Simulation summary

Compound & Case & Method & Remark & Result \\
\hline
an isolated pair of neutral Cr and Ba atoms & lowest electronic state found, head-on collision, by centre-of-mass energy & scalar-relativistic r2SCAN & not checked against measurements & distance of closest approach (at 1 eV) 2.151 Å; distance of closest approach (at 3 eV) 1.919 Å; distance of closest approach (at 10 eV) 1.642 Å; distance of closest approach (at 30 eV) 1.389 Å; distance of closest approach (at 100 eV) 1.105 Å; distance of closest approach (at 300 eV) 0.863 Å \\
isolated neutral Ca–Se atom pair & lowest state identified, atoms colliding head-on, vs. initial relative kinetic energy & scalar-relativistic Hartree-Fock & not checked against measurements & distance of closest approach (at 1000 eV) 0.536 Å; distance of closest approach (at 3000 eV) 0.3671 Å \\
isolated neutral Ne–Re atom pair & lowest state identified, atoms colliding head-on, vs. initial relative kinetic energy & scalar-relativistic r2SCAN & not checked against measurements & distance of closest approach (at 300 eV) 0.721 Å; distance of closest approach (at 1000 eV) 0.515 Å; distance of closest approach (at 3000 eV) 0.3523 Å \\
isolated neutral C–Tl atom pair & lowest state identified, atoms colliding head-on, vs. initial relative kinetic energy & scalar-relativistic CCSD(T) & not checked against measurements & distance of closest approach (at 300 eV) 0.672 Å; distance of closest approach (at 1000 eV) 0.4613 Å; distance of closest approach (at 3000 eV) 0.3053 Å \\